Simulation summary

HISS run on Cl on O's site in amorphous InGaZnO4 of low density (4.75 g/cm³), at an O site originally bonded to Ga at 1.88 Å, Zn at 2.01 Å, In at 2.26 Å, In at 2.45 Å (remark: a learned potential made the glass; not checked against measurements; one site in one model) finished: transition level below conduction band (+1/-1) = 0.27 eV